Calculated properties

1. AlGa<sub>6</sub>P<sub>6</sub>As (R3m, rhombohedral): DFT (r2SCAN) atomic volume 20.6 Å^3/atom
2. Sn<sub>4</sub>HfS<sub>8</sub>Se<sub>2</sub> (P3m1, trigonal): rev-vdW-DF2 atomic volume 23.4 Å^3/atom
3. PtRh<sub>5</sub>TaTi (Pmm2, orthorhombic): DFT (PBEsol) atomic volume 14.1 Å^3/atom
4. BeCd<sub>7</sub>S<sub>6</sub>Se<sub>2</sub> (P3m1, trigonal), -1% biaxial strain in the (11-20) plane: DFT (PBEsol) atomic volume 23.9 Å^3/atom